Calculated properties

Within r²SCAN, BaZn$_{2}$Ge$_{2}$ [I4/mmm] is found to have an avg. Bader vol. (Ba) of 25.5 Å^3, an avg. Bader vol. (Zn) of 17.0 Å^3 and an avg. Bader vol. (Ge) of 24.3 Å^3.
Within r²SCAN, Ti$_{3}$Ni$_{2}$Si$_{4}$ [C2/m] is found to have an avg. Bader vol. (Ti) of 10.2 Å^3, an avg. Bader vol. (Ni) of 14.0 Å^3 and an avg. Bader vol. (Si) of 15.8 Å^3.
Within r²SCAN, Cs$_{2}$NaIrH$_{6}$ [P$\bar{3}$m1] is found to have an avg. Bader vol. (Cs) of 42.0 Å^3, an avg. Bader vol. (Na) of 10.6 Å^3, an avg. Bader vol. (Ir) of 20.5 Å^3 and an avg. Bader vol. (H) of 12.2 Å^3.
Ti$_{5}$AgGa$_{3}$ [P6$_{3}$/mcm] was studied in r²SCAN, where its avg. Bader vol. (Ti) equals 12.4 Å^3, its avg. Bader vol. (Ag) equals 18.8 Å^3 and its avg. Bader vol. (Ga) equals 21.4 Å^3.
Within r²SCAN, Pd$_{2}$Pt$_{8}$Cu [C2/m] is found to have an avg. Bader vol. (Pd) of 13.5 Å^3, an avg. Bader vol. (Pt) of 16.8 Å^3 and an avg. Bader vol. (Cu) of 11.1 Å^3.
Within r²SCAN, Na$_{5}$Nd$_{4}$Ge$_{4}$O$_{16}$F [I$\bar{4}$] is found to have an avg. Bader vol. (Na) of 9.1 Å^3, an avg. Bader vol. (Nd) of 15.9 Å^3, an avg. Bader vol. (Ge) of 7.9 Å^3, an avg. Bader vol. (O) of 16.2 Å^3 and an avg. Bader vol. (F) of 12.6 Å^3.
Within r²SCAN, Mn$_{4}$CrSe$_{8}$ [R$\bar{3}$m] is found to have an avg. Bader vol. (Mn) of 10.8 Å^3, an avg. Bader vol. (Cr) of 11.1 Å^3 and an avg. Bader vol. (Se) of 28.1 Å^3.
Within r²SCAN, Li$_{3}$TaO$_{4}$ [P2/c] is found to have an avg. Bader vol. (Li) of 3.0 Å^3, an avg. Bader vol. (Ta) of 9.0 Å^3 and an avg. Bader vol. (O) of 14.1 Å^3.
Within r²SCAN, K$_{5}$ClF$_{4}$ [R$\bar{3}$m] is found to have an avg. Bader vol. (K) of 20.0 Å^3, an avg. Bader vol. (Cl) of 33.4 Å^3 and an avg. Bader vol. (F) of 18.8 Å^3.
Within r2SCAN+rVV10, C10H18O6 [P21/c] is found to have an avg. Bader vol. (C) of 6.6 Å^3, an avg. Bader vol. (H) of 4.8 Å^3 and an avg. Bader vol. (O) of 15.6 Å^3.
Cs$_{5}$CdNi$_{4}$F$_{15}$ [P6$_{3}$/mmc] was studied in r2SCAN+U, where its avg. Bader vol. (Cs) equals 32.0 Å^3, its avg. Bader vol. (Cd) equals 14.1 Å^3, its avg. Bader vol. (Ni) equals 8.8 Å^3 and its avg. Bader vol. (F) equals 14.1 Å^3.
Within r²SCAN, TaCoPd$_{2}$ [Amm2] is found to have an avg. Bader vol. (Ta) of 13.0 Å^3, an avg. Bader vol. (Co) of 12.4 Å^3 and an avg. Bader vol. (Pd) of 15.9 Å^3.